Simulation summary

Within DFT (PBEsol), a (1 0 0) slab of RuHfSr2O6 in I4/m (8.4 Å film) is found to have an average distance from each atom to its closest neighbor of 2.053 Å, a height difference between the highest and lowest nuclei in the film of 7.670 Å and a shortest interatomic distance of 1.816 Å.